Within r²SCAN, LiCa5Cd5Sn (Imm2, orthorhombic) is found to have a volume of 26.3 Å³ per atom.
SrCu2O3 (Pmmn, orthorhombic) (+0.8% (010) biaxial strain) was studied in r²SCAN, where its density of states within about 0.4 eV of the Fermi level equals 0.294 states/eV per atom.
Within SevenNet-l3i5 (machine-learned potential), PbZnSTe (I-4m2) is found to have a lowest optical phonon at the zone centre (negative if imaginary) of -141.0 cm⁻¹.
V2Sn2S7Se (P3m1, trigonal) (under an applied pressure of 1 GPa) was studied in rVV10 (remark: doubtful: the average over energy may be far from the value at the Fermi level itself, and can even change the other way), where its density of states within about 0.4 eV of the Fermi level equals 0.425 states/eV per atom.
Within GGA-PBEsol, In4B3P6Sb (R3m, rhombohedral) is found to have an energy of formation of 0.15 eV per atom.
C6H9N3S2 (P21, monoclinic) (under an applied pressure of 1 GPa) was studied in HSE06+D3(BJ), where its calculated smallest direct gap equals 2.753 eV.
Sc2SbS (R-3m, rhombohedral) was studied in r²SCAN, where its density equals 4.751 g/cm³, its mean distance to the nearest neighbour equals 2.720 Å, its lattice constant a equals 3.885 Å, its lattice constant c equals 19.55 Å and its mean distance from the Sb site to its 6 nearest neighbours equals 2.889 Å.
Within r²SCAN, Cu2Al5 (R-3m, rhombohedral) (+1.6% (0001) biaxial strain) is found to have a lattice constant a of 2.822 Å, a lattice constant c of 44.96 Å, a density of 4.210 g/cm³, a mean distance to the nearest neighbour of 2.651 Å, a shortest distance from Cu to its first shell of neighbours of 2.579 Å and a longest distance from Cu to its first shell of neighbours of 2.822 Å.